When Cu2ZnSnS4 [#121] is calculated with r2SCAN, harmonic, the RMS displacement of Sn along one axis at 298 K (r2SCAN) is 0.0905 angstrom. When Cu2SnTe3 [#44] is calculated with r2SCAN, harmonic, the RMS displacement of Sn along one axis at 298 K (r2SCAN) is 0.1112 angstrom. When Cu2HgSnS4 [#121] is calculated with r2SCAN, harmonic, the RMS displacement of Sn along one axis at 298 K (r2SCAN) is 0.0965 angstrom.